formula, symmetry, case, theory, E_strain [meV/atom], mean biaxial stress (tension positive) [GPa]
Ti2Pt2GeSi, "P-4m2, No. 115", biaxially strained by +0.75% in the (001) plane, PET-OMat-S (machine-learned potential), 1.151, 1.413